- zinc-blende gallium arsenide (F-43m, no. 216), Zr_Ga center, q = +1: r2SCAN meta-GGA Zr–As interatomic distance (4 closest As neighbours) 2.59 Å, k_stretch(Zr–As) for the 4 nearest As atoms 8.3 eV/Å²